Hg6Si2O7 [C2/m], +0.8% uniaxial strain along [100] by DFT (LDA) → harmonic mean of the directional hole effective masses 0.731 m_0